Computed values

Na segregated at the Σ3 (111)[11̄0] symmetric tilt grain boundary in fcc Cu (substituting for Cu on the boundary plane, one solute atom per 0.66 nm²) was studied in r2SCAN (remark: this method missed its lab check), where its E_seg vs. substitutional solute in bulk Cu (E_seg < 0: segregation favored) equals 0.00 eV.